Calculated properties

compound & symmetry & system & method & remark & surface energy σ [J/m^2] & experiment \\
\hline
(11$\bar{2}$0) intermetallic CoAgAl$_{4}$ surface & R$\bar{3}$m & slab thickness = 6.2 Å & SevenNet-l3i5 (machine-learned potential) & - & 1.20 & - \\
(11$\bar{2}$0) 15R-ZnS surface & - & slab thickness = 5.7 Å & PET-OMAD-S (machine-learned potential) & - & 0.52 & - \\
titanium vanadium carbide (TiVC$_{2}$) & P4/mmm & (1 1 0) slab, slab thickness = 8.4 Å & DFT-PBE & doubtful: it includes the strain energy of another functional's geometry & 1.28 & - \\
ScVMnCo & P4mm & (110) surface, 8.3 Å film & DFT-PBEsol & doubtful & 2.23 & - \\
TaMo & Pm-3m & (110) surface, 18.1 Å film & DFT-PBEsol & - & 2.95 & - \\
(1 1 0) B1 ScN surface & - & slab thickness = 9.5 Å & DFT-PBEsol & - & 2.85 & - \\
zirconium titanium indium nitride (ZrTiInN) & P$\bar{6}$m2 & (11$\bar{2}$0) slab, slab thickness = 8.0 Å & DFT-PBE & - & 1.59 & - \\
ZrGeO4 & Cmmm & (010) surface, 13.4 Å film & rigid-ion Morse (force field) & - & 2.14 & - \\
NiAgAl2 & C2/m & (010) surface, 5.7 Å film & vdW-DF & doubtful: it includes the strain energy of another functional's geometry & 1.16 & - \\
magnesium zinc oxide (Mg$_{3}$Zn$_{2}$O$_{5}$) & C2/m & (1 0 0) slab, slab thickness = 17.5 Å & SevenNet-0 (machine-learned potential) & - & 2.22 & - \\
(0 0 1) rock-salt RbF surface & - & slab thickness = 23.0 Å & PBE+D3(BJ) & doubtful: it includes the strain energy of another functional's geometry & 0.27 & - \\
tantalum molybdenum nitride (TaMoN$_{2}$) & P$\bar{3}$m1 & (10$\bar{1}$0) slab, slab thickness = 7.4 Å & DFT-PBE & doubtful: it includes the strain energy of another functional's geometry & 2.06 & - \\
RuNiAl2 & P4/mmm & (110) surface, 4.2 Å film & DFT-PBEsol & - & 2.31 & - \\
(1 1 0) intermetallic LaZn$_{2}$ surface & Imma & slab thickness = 3.9 Å & DFT-PBEsol & - & 1.22 & - \\
(0 0 1) rutile GeO$_{2}$ surface & P4$_{2}$/mnm & slab thickness = 4.4 Å & DFT-PBEsol & doubtful: it includes the strain energy of another functional's geometry & 2.43 & - \\
(1 0 0) ε-Au$_{3}$In surface & - & slab thickness = 9.4 Å & DFT-PBEsol & - & 0.87 & - \\
(1 1 0) intermetallic Mn$_{3}$Al surface & Fm$\bar{3}$m & slab thickness = 8.1 Å & DFT (LDA) & not the ground state; doubtful: it includes the strain energy of another functional's geometry & 2.75 & - \\
(1 0 0) Cu2Sb-type MnAlGe surface & P4/nmm & slab thickness = 5.8 Å & PET-OMat-S (machine-learned potential) & - & 1.35 & - \\
(1 1 1) bcc Mo surface & - & slab thickness = 4.6 Å & revPBE & doubtful: it includes the strain energy of another functional's geometry & 3.02 & Mo (Im-3m): mean surface energy 2.6 J/m² \\
(10$\bar{1}$0) hcp Hf surface & - & slab thickness = 10.9 Å & rev-vdW-DF2 & doubtful: it includes the strain energy of another functional's geometry & 2.12 & - \\
titanium molybdenum carbide (TiMoC) & I$\bar{4}$m2 & (1 0 0) slab, slab thickness = 8.5 Å & MACE-MPA-0 (machine-learned potential) & - & 2.23 & - \\
lanthanum cobalt germanide (LaCo$_{2}$Ge) & R$\bar{3}$m & (11$\bar{2}$0) slab, slab thickness = 4.0 Å & vdW-DF & doubtful: it includes the strain energy of another functional's geometry & 1.37 & - \\
lead calcium oxide (PbCaO$_{2}$) & Pmma & (1 0 0) slab, slab thickness = 4.9 Å & RPBE+D3 & doubtful: it includes the strain energy of another functional's geometry & 0.42 & - \\
yttrium scandium nitride (YSc$_{4}$N$_{5}$) & Immm & (0 1 0) slab, slab thickness = 9.2 Å & BLYP & doubtful: it includes the strain energy of another functional's geometry & 0.93 & - \\
ruthenium iridium germanide (RuIrGe$_{2}$) & Pmn2$_{1}$ & (0 1 0) slab, slab thickness = 17.6 Å & PET-MAD-S 1.6 (machine-learned potential) & - & 2.23 & - \\
(11$\bar{2}$0) δ-WN surface & - & slab thickness = 8.5 Å & DFT-PBE & doubtful: it includes the strain energy of another functional's geometry & 1.66 & - \\
(11$\bar{2}$0) Al4 Ga1 P2 Sb3 surface & R3m & slab thickness = 4.2 Å & DFT-PBEsol & - & 0.52 & - \\
Ge2SiC & P3m1 & (11-20) surface, 3.5 Å film & DFT (LDA) & doubtful: it includes the strain energy of another functional's geometry & 0.55 & - \\
(1 1 0) cubic KBH$_{4}$ surface & F$\bar{4}$3m & slab thickness = 4.7 Å & DFT-PBE & - & 0.18 & - \\
barium iron sulfide (BaFe$_{2}$S$_{3}$) & Cmcm & (1 1 0) slab, slab thickness = 13.5 Å & DFT (r2SCAN) & doubtful: it includes the strain energy of another functional's geometry & 0.42 & - \\
palladium nickel silicide (PdNiSi$_{2}$) & Pmm2 & (1 1 0) slab, slab thickness = 6.8 Å & DFT (r2SCAN) & - & 0.91 & - \\
Be3Mn & Pm-3m & (111) surface, 9.3 Å film & DFT (r2SCAN) & doubtful: it includes the strain energy of another functional's geometry & 2.81 & - \\